{"formula": "AgCoB", "sg": "P4/nmm, #129", "xc": "SCAN", "electronic DOS in a window of about ±0.2 eV centered on the Fermi energy [states/eV per atom]": 0.361}
{"formula": "Y2SiSe", "sg": "P4/mmm", "xc": "MS-B86bl", "electronic DOS in a window of about ±0.2 eV centered on the Fermi energy [states/eV per atom]": 0.189, "average electron speed at the Fermi level [10⁵ m/s]": 5.596}
{"formula": "SrZnPd2Ga", "sg": "I-4m2, #119", "xc": "DFT-PBEsol", "electronic DOS in a window of about ±0.2 eV centered on the Fermi energy [states/eV per atom]": 0.421, "unscreened plasma energy averaged over polarisation directions [eV]": 5.528, "in-plane Drude plasma frequency [eV]": 6.040, "direction-averaged resistivity scaling figure of merit (ρ0λ) [10⁻¹⁶ Ω m²]": 12.84, "ρλ perpendicular to the c-axis [10⁻¹⁶ Ω m²]": 11.02}
{"formula": "Rh2In2Sn", "sg": "P-3m1, #164", "case": "(0001) plane strained biaxially by +3%, remaining dimensions unchanged", "xc": "DFT (LDA)", "electronic DOS in a window of about ±0.2 eV centered on the Fermi energy [states/eV per atom]": 0.569}
{"formula": "Hf5Si", "sg": "R32, #155", "xc": "OFR2", "electronic DOS in a window of about ±0.2 eV centered on the Fermi energy [states/eV per atom]": 0.635}
{"formula": "PdNi2Al", "sg": "P4/mmm, #123", "case": "uniaxially strained by -1% along [001]", "xc": "DFT-HSE06", "electronic DOS in a window of about ±0.2 eV centered on the Fermi energy [states/eV per atom]": 0.235, "spin polarization around the Fermi energy [%]": 4.90, "maximum site-projected spin moment [Bohr magnetons]": 0.766, "strain energy [meV per atom]": 0.666, "uniaxial normal stress (compression negative) [GPa]": -1.700}
{"formula": "LaRu2Si2N", "sg": "I4/mmm, #139", "case": "uniaxially strained by +3% along [110]", "xc": "r²SCAN-L", "electronic DOS in a window of about ±0.2 eV centered on the Fermi energy [states/eV per atom]": 0.233, "strain energy [meV per atom]": 7.155, "uniaxial normal stress (compression negative) [GPa]": 5.019}
{"formula": "HfRuRhGa", "sg": "F-43m, #216", "case": "+1.5% (001) biaxial strain", "xc": "LDA (VWN)", "electronic DOS in a window of about ±0.2 eV centered on the Fermi energy [states/eV per atom]": 0.111}
{"formula": "Mg4AuSn", "sg": "I422", "xc": "DFT-PBEsol", "electronic DOS in a window of about ±0.2 eV centered on the Fermi energy [states/eV per atom]": 0.410, "modulus of rigidity (Hill average) [GPa]": 10.47, "Hill-averaged Young's modulus [GPa]": 29.49, "elastic stiffness coefficient c11 [GPa]": 66.32, "elastic stiffness coefficient c12 [GPa]": 55.84, "elastic stiffness coefficient c13 [GPa]": 41.45}
{"formula": "Ta5Pd2", "sg": "I4/mmm, #139", "case": "(001) plane strained biaxially by +2.4%, remaining dimensions unchanged", "xc": "DFT (LDA)", "electronic DOS in a window of about ±0.2 eV centered on the Fermi energy [states/eV per atom]": 0.894}
{"formula": "CuSnBi", "sg": "P63mc", "xc": "MS2", "electronic DOS in a window of about ±0.2 eV centered on the Fermi energy [states/eV per atom]": 0.401}
{"formula": "Sc2TeS", "sg": "P63/mmc", "case": "-3.6% biaxial strain in the (0001) plane", "xc": "DFT-r2SCAN", "electronic DOS in a window of about ±0.2 eV centered on the Fermi energy [states/eV per atom]": 0.293, "strain energy [meV per atom]": 26.02, "average in-plane normal stress (+ tensile, − compressive) [GPa]": -5.717}